First-principles data

crystal	symmetry	system	functional	work function [eV]
Ti5N2	C2/c, no. 15	(310)-oriented surface	r²SCAN+rVV10	3.75
Y3ReC3	Cmcm	(111) surface	r²SCAN+rVV10	3.17
Li2CuAl2	R-3m, no. 166	(01-12)-oriented surface	r2SCAN	3.26
YPt5	P6/mmm, no. 191	(21-30)-oriented surface	r2SCAN	4.40
PrCo2Ge2	I4/mmm	(103) surface, no spin	r2SCAN	4.00
HgSn3SbAs	P21/m, no. 11	(100)-oriented surface	RPBE	4.11
Pt4Cu3Si	I4/mmm	(116) surface	r2SCAN	5.10
LaNi2Rh3	P6/mmm, no. 191	(21-32)-oriented surface, spin-restricted	r2SCAN	3.98
Ni5GeP	P4/mmm, no. 123	(001)-oriented surface, spin-restricted	r2SCAN	5.44
AgSn4Se8	R-3m	(0001) surface	RPBE	4.59
InTa2Se4	P63/mmc, no. 194	(0001)-oriented surface	r²SCAN+rVV10	5.52
CaZr3N4	I4/mmm, no. 139	(100)-oriented surface	r²SCAN+rVV10	1.89